{"compound": "N replacing one Si atom near the interface of the Si3N4/Si(001) stack after H addition", "system": "Si side of interface 1, d = 4.3 Å", "method": "HSE06 hybrid DFT", "remark": "one site in one model; shallow levels aren't counted; the passivant doesn't stay bonded at the defect", "equilibrium trap charge state with EF at Ev of Si [e]": 2, "q at EF = E_CBM of Si [e]": 0.00}
{"compound": "Si-Si + F complex at a regular bond near the Si4O5N2/Si(001) interface", "system": "0.1 Å into the a-Si4O5N2 from interface 2", "method": "TASK", "remark": "one site in one model; shallow levels aren't counted; the defect moves or rebonds away from this site; includes a wider rearrangement of the stack; its depth differs with its charge", "equilibrium trap charge state with EF at Ev of Si [e]": 1, "q at EF = E_CBM of Si [e]": -1}
{"compound": "As on Si's site near the interface of SiO2 on Si(001) (model 3)", "system": "z = 1.6 Å into a-SiO2 (z = 0 at interface 2), bonding neighbors: 4 O", "method": "r2SCAN meta-GGA", "remark": "one site in one model; shallow levels aren't counted", "equilibrium trap charge state with EF at Ev of Si [e]": 1, "q at EF = E_CBM of Si [e]": -1}
{"compound": "near-interface V_Si decorated with H at the HfSiO4–Si(001) interface", "system": "3.1 Å deep in Si, interface 1, top HfSiO4/Si(001) interface", "method": "r2SCAN meta-GGA", "remark": "one site in one model; shallow levels aren't counted; includes a wider rearrangement of the stack; its depth differs with its charge", "equilibrium trap charge state with EF at Ev of Si [e]": 1, "q at EF = E_CBM of Si [e]": -1}
{"compound": "near-interface V_Si decorated with H at the HfO2–Si(001) interface", "system": "3.1 Å deep in Si, interface 1, top HfO2/Si(001) interface", "method": "r2SCAN meta-GGA", "remark": "one site in one model; shallow levels aren't counted; the passivant doesn't stay bonded at the defect; includes a wider rearrangement of the stack; its rebonding leaves an atom further out short of a bond; the defect moves or rebonds away from this site; its depth differs with its charge", "equilibrium trap charge state with EF at Ev of Si [e]": 3, "q at EF = E_CBM of Si [e]": -1}
{"compound": "near-interface N_Si in the Si2N2O/Si(001) system", "system": "Si side of interface 1, d = 3.9 Å", "method": "HSE06 hybrid DFT", "remark": "one site in one model; shallow levels aren't counted", "equilibrium trap charge state with EF at Ev of Si [e]": 0.00, "q at EF = E_CBM of Si [e]": -1}